{"formula": "NbSi4C2Ge3", "sg": "Imm2", "xc": "r2SCAN", "volume [Å³/atom]": 16.5}